DFT-r2SCAN predicts that BaMgAgBi in F-43m has an E_f of -0.34 eV per atom.
SevenNet-0+D3(BJ) (machine-learned potential) predicts that Cd2SeTe in I-42d (under 2 GPa pressure) has an average volume per atom of 30.3 Å^3/atom.